Simulation summary

- zinc-blende CdS [F-43m], F_i center: DFT-HSE06 (remark: a lower state may be missing; this method missed its lab check) ε(+1/-1) − Ev 0.51 eV, Ec − ε(+1/-1) 1.60 eV
- breaking of the Ge-Si bond in a cluster model of SiGe, GeH(GeH3)2-SiH3, on reaction with HF2⁻ in the aqueous phase, with 3 extra water molecules treated explicitly, 1 mol L⁻¹ etchant, direct pathway involving no adduct: PBE0-D3(BJ)/SMD//B3LYP-D4 (remark: this method missed its lab check; no saddle was found, so a constrained structure stands in for it) Gibbs free energy change from the isolated reactants to the first transition state, where the germanium–fluorine bond forms and the germanium–silicon bond breaks, at 25 °C 183.7 kJ/mol
- the gas-phase dissociative electron attachment e⁻ + GaH3(OMe2) → GaH3⁻ + Me2O: PBE0-D3(BJ)//ωB97X-D3(BJ) (remark: not checked against measurements) thermochemical threshold at 0 K 0.25 eV
- gas-phase reaction Sn(OiPr)4 + H2O → Sn(OH)(OiPr)3 + iPrOH: PBE0-D3(BJ) (remark: not checked against measurements; the saddle lies below the separated products; the reactants first form a complex; the barrier from the reactants' complex may be much higher) enthalpy of activation, ΔH‡, at T = 298 K for a single step, with separated reactants as the zero of enthalpy -10.1 kJ/mol, entropic term ΔS‡ of the one-step barrier at 298 K and 1 bar, measured from separated reactants -142 J/(mol K)
- CH3C(C)C(C)CH/Ru(10-11): rev-vdW-DF2 closest C(ads)–Ru(surf) contact 2.01 Å, longest C-C bond length in the adsorbate 1.50 Å
- the reaction MoO2Br2* + Si* → MoO2Br* + SiBr* on Si-terminated tetragonal MoSi2(112) precovered with 12.1 O per nm², 1.24 nm² cell: harmonic transition-state theory on RPBE//rev-vdW-DF2 (remark: the surface itself rearranges; the layer has a lower arrangement that the search missed; the barrier may be too high, as the path starts above the reactants' lowest state; the saddle has no imaginary mode on a rigid slab; the layer rearranges into a higher form than its reference, and a lower one may exist; may include a further rebuilding of the surface) log10 of the reverse rate constant in s⁻¹ at 300 °C, per site at unit coverages -18.5
- amorphous InGaZnO4, O atom (bonded to 2 In and 2 Zn; to 2 In and 1 Zn without the defect; 3.94 Å from the defect) at an O vacancy (charge +2; the missing O was bonded to 1 In, 1 Ga and 1 Zn; nearest metals Zn at 2.0 Å, Ga at 2.3 Å, In at 2.5 Å, Ga at 3.1 Å and Ga at 3.3 Å): HSE06 on r2SCAN geometries (remark: such values missed their lab check; a learned potential made the glass) oxygen-17 quadrupolar coupling C_Q -2.33 MHz
- Cu at the Σ9 (114)[1-10] symmetric tilt grain boundary in bcc Mo, GB solute coverage = 1.19 atoms nm⁻²: DFT-PBEsol (remark: the same calculation in r2SCAN missed its lab check) strongest-binding-site segregation energy, relative to the most stable site in bulk Mo (negative if bound) -1.01 eV